Q: What does DFT (PBEsol) give for In3PSb2(010) (Imm2, #44) (thickness t = 13.4 Å)?
A: The computed E_gap is 0.33 eV.

Task: estimate the DFT (PBE) result for NbMoAs4 (P1, #1).
Answer: N(E) within ~0.4 eV of EF 0.425 states/eV per atom

Q: What does DFT (PBE) give for a nanosheet of TiPt2Te2Se4?
A: The formation energy is -0.54 eV/atom.

Q: What does PET-OMat-S (machine-learned potential) give for an Ag substitutional on Be in beryllium bromide (BeBr$_2$) (C2/c, monoclinic) (substitution level 1/10) (remark: doubtful: it includes the strain energy of another functional's geometry)?
A: The energy of substitution is 2.56 eV.